DFT results

| compound | space group | case | theory | remark | result |
|---|---|---|---|---|---|
| Pnma BaCu2S2(001) on P21 Te2O5(100) | - | - | r²SCAN+rVV10 with HSE06 band edges | - | valence band offset of the film with respect to the substrate 1.47 eV; conduction band offset of the film with respect to the substrate 0.168 eV |
| Zn3TeSe2 | Cc, no. 9 | - | HSE06 | - | electron Fermi-surface complexity factor calculated with the HSE06 hybrid functional 0.9; smallest principal electron effective mass (HSE06) 0.13 m_0; m_e* (HSE06, heaviest direction) 0.13 m_0; minimum vertical separation between the two lowest conduction bands near the CBM (HSE06) 0.86 eV; assured electron complexity factor (HSE06) 0.9; assured m*_DOS,e (HSE06) 0.13 m_0 |
| BaTe3 (001) (P-42_1m) with a CaSe (100) (Fm-3m) overlayer | - | - | r²SCAN+rVV10 with HSE06 band edges | - | valence band offset of the film with respect to the substrate 1.08 eV; conduction band offset of the film with respect to the substrate 2.54 eV |
| YZn (110) (Pm-3m)/CuBSe2 (110) (I-42d) Schottky contact | - | - | r²SCAN+rVV10 with HSE06 band edges | this method failed a lab check: a barrier's change between two metals on one substrate | n-type Schottky barrier height 1.11 eV; p-type Schottky barrier height 1.24 eV |
| SrF2 (111) (Fm-3m) with a BaGeF6 (11-20) (R-3m) overlayer | - | - | r²SCAN+rVV10 with HSE06 band edges | - | valence band offset of the film with respect to the substrate -1.02 eV; conduction band offset of the film with respect to the substrate -1.53 eV |
| ScSe (100) (Fm-3m)/Sr2In2O5 (100) (Ima2) stack | - | - | r²SCAN+rVV10 | - | shortest interfacial contact distance 1.82 Å; interface dipole Δ 0.202 eV |
| interface of AlxGa1−xAs (x = 0.4375) with Al0.25Ga0.75As0.8125P0.1875, (001) orientation, at the in-plane lattice constant of GaAs0.25P0.75 | - | - | HSE06 + SOC | - | conduction band offset of the second layer with respect to the first layer 0.0573 eV; valence band offset of the first layer with respect to the second layer -0.000762 eV; calculated energy gap of the first layer 1.68 eV; calculated energy gap of the second layer 1.74 eV |
| Pd (111) (Fm-3m)/Sr3P2O8 (0001) (R-3m) Schottky contact | - | - | r²SCAN+rVV10 with HSE06 band edges | this method failed a lab check: a barrier's change between two metals on one substrate | n-type Schottky barrier height 5.15 eV; p-type Schottky barrier height 2.38 eV |
| NdScO3 (100) (Pnma) with a Cu2SnS3 (010) (Cc) overlayer | - | - | r²SCAN+rVV10 with HSE06 band edges | 4f levels left out | valence band offset of the film with respect to the substrate 2.67 eV; conduction band offset of the film with respect to the substrate -2.84 eV |
| Ni (111)/ZnTiO3 (10−14) (ilmenite structure) stack | - | - | r²SCAN+rVV10 | - | interface distance d_int 1.33 Å |
| K3OI (100) (Pm-3m)/Cu3VS4 (100) (P-43m) stack | - | - | r²SCAN+rVV10 | - | shortest interfacial contact distance 1.80 Å |
| F-43m AlP(110) on Pnma SnS(100), fit 2 | - | - | r²SCAN+rVV10 | - | work of separation per unit area 0.356 J m⁻²; shortest interfacial contact distance 2.33 Å; interface dipole Δ 1.11 eV |
| AgBr (100) (Fm-3m) with a SrIn2P2 (0001) (P6_3/mmc) overlayer, coincidence cell 3 | - | - | r²SCAN+rVV10 with HSE06 band edges | - | valence band offset of the film with respect to the substrate 1.76 eV; conduction band offset of the film with respect to the substrate 0.820 eV |
| 2D heterostructure BN/HfSSe | - | - | r²SCAN+rVV10 with HSE06 band edges | - | conduction band offset of the top layer with respect to the bottom layer 3.74 eV |
| P-4m2 Ga2AsP(100) [zincblende (110)] on R-3m AgScO2(0001), fit 3 | - | - | r²SCAN+rVV10 | - | work of separation per unit area 1.61 J m⁻²; shortest interfacial contact distance 1.92 Å; interface dipole Δ 1.91 eV |
| Al2Hf5N3 | R-3m, no. 166 | (10-11)-oriented surface | r²SCAN | - | surface energy γ 2.00 J m⁻² |
| Li3As (0001) (P6_3/mmc)/Ga2AsP (100) (P-4m2) [zincblende (110)] stack | - | - | r²SCAN+rVV10 | - | work of separation per unit area 0.888 J m⁻²; shortest interfacial contact distance 2.39 Å; interface dipole Δ -1.94 eV |
| P42/mnm SnO2(100) on Pbam Ca2SnO4(101), fit 2 | - | - | r²SCAN+rVV10 | - | work of separation per unit area 1.39 J m⁻²; shortest interfacial contact distance 2.06 Å; interface dipole Δ 2.14 eV |
| bilayer GaSiTe | - | - | r²SCAN+rVV10 | this method failed a lab check: work of separation | separation energy per unit area 0.260 J m⁻² |
| interface of InxGa1−xAs (x = 0.8125) with Hg0.0625Zn0.125Mg0.8125Se, (110) orientation, at the in-plane lattice constant of In0.8125Ga0.1875As | - | - | HSE06 + SOC | this method failed a lab check: barrier for electrons | conduction band offset of the second layer with respect to the first layer 0.951 eV |
| CuGaSe2 (101) (I-42d) with a NbBO4 (100) (I4_1/amd) overlayer | - | - | r²SCAN+rVV10 with HSE06 band edges | - | valence band offset of the film with respect to the substrate -3.27 eV; conduction band offset of the film with respect to the substrate -0.333 eV |
| P63/mmc BaAgSb(10-10) on P42/mnm ZnSb2O6(100) | - | - | r²SCAN+rVV10 | - | work of separation per unit area 1.38 J m⁻²; shortest interfacial contact distance 2.58 Å; interface dipole Δ -2.47 eV |
| TmTl (100) (Pm-3m)/Ba2MgWO6 (100) (Fm-3m) Schottky contact | - | - | r²SCAN+rVV10 with HSE06 band edges | this method failed a lab check: a barrier's change between two metals on one substrate; 4f levels left out | n-type Schottky barrier height 0.172 eV; p-type Schottky barrier height 4.12 eV |
| BiOI (001) (P4/nmm) with an AlSb (110) (F-43m) overlayer, coincidence cell 2 | - | - | r²SCAN+rVV10 with HSE06 band edges | - | valence band offset of the film with respect to the substrate 1.88 eV; conduction band offset of the film with respect to the substrate 1.42 eV |
| 1L SnS2 supported on HfTe2 | - | - | r²SCAN+rVV10 with HSE06 band edges | this method failed a lab check: a barrier's change between two contacts, against spectra | n-type Schottky barrier height 0.267 eV; p-type Schottky barrier height 2.20 eV |
| V (110) (Im-3m)/AlSb (110) (F-43m) Schottky contact | - | - | r²SCAN+rVV10 with HSE06 band edges | this method failed a lab check: a barrier's change between two metals on one substrate | n-type Schottky barrier height 0.735 eV; p-type Schottky barrier height 0.819 eV |
| Fm-3m Pt(100) on P4/mmm CoPt(001) | - | - | r²SCAN+rVV10 | - | work of separation per unit area 5.93 J m⁻²; shortest interfacial contact distance 2.61 Å; Φ(film) − Φ(substrate) 1.45 eV |
| ZnS (111)A (F-43m)/Sr3GaN3 (0001) (P6_3/m) stack | - | - | r²SCAN+rVV10 | - | work of separation per unit area 1.34 J m⁻²; shortest interfacial contact distance 2.13 Å; interface dipole Δ 2.16 eV |
| Sc6SeO12 | R-3, no. 148 | - | r²SCAN | - | calculated direct band gap 3.37 eV |
| Mo2N (001) (I4_1/amd)/AgAlSe2 (101) (I-42d) stack | - | - | r²SCAN+rVV10 | this method failed a lab check: work of separation | work of separation per unit area 1.61 J m⁻² |
| R-3c Ti2O3(0001) on P-4m2 InGaSb2(100) [zincblende (110)] | - | - | r²SCAN+rVV10 | this method failed a lab check: work of separation | work of separation per unit area 1.25 J m⁻² |
| Ti9Se2 (010) (Pbam)/AlN (10-10) (P6_3mc) Schottky contact | - | - | r²SCAN+rVV10 with HSE06 band edges | this method failed a lab check: a barrier's change between two metals on one substrate | n-type Schottky barrier height 2.30 eV; p-type Schottky barrier height 3.34 eV |